Within HSE06, Ti2Er2O7 pyrochlore (remark: 4f levels left out) is found to have a theoretical smallest direct gap of 4.49 eV and a theoretical fundamental gap including spin–orbit effects of 4.48 eV. zinc blende CdS was studied in DD-RSH-CAM with spin-orbit coupling, where its theoretical difference between the lowest direct and fundamental band gaps (E_dir − Eg) in DD-RSH-CAM equals 0.00 eV. As measured, SnGeS3 (P21/c) has a density of 3.879 g/cm³ (monoclinic, calculated from X-ray cell). Within r2SCAN+rVV10, SnGeS3 (space group P21/c) is found to have a mass per unit volume of 3.90 g/cm3, an energy above the convex hull of competing phases of -5 meV atom⁻¹ and a crystal binding energy relative to isolated atoms of 3.80 eV/atom. Within r²SCAN, Fe7Hf2 (space group C2/m) is found to have an average energy of a set of vacancies of 2.64 eV. Mn5B6 (space group Cmmm) was studied in PBEsol, where its ΔHf equals -0.46 eV/atom. A (311) slab of Hg27SeS26 (space group F-43m) was studied in r²SCAN, where its surface formation energy equals 0.42 J/m2. AlYSe3 (space group P21/c) was studied in G0W0 with the Bethe-Salpeter equation (from r2SCAN) (remark: estimated for the indirect exciton, with the direct one at 3.07 eV), where its theoretical optical band gap (G0W0-BSE) equals 3.00 eV. BiSb2Te3 (space group P-3m1) was studied in r²SCAN, where its ΔHf equals -0.16 eV/atom.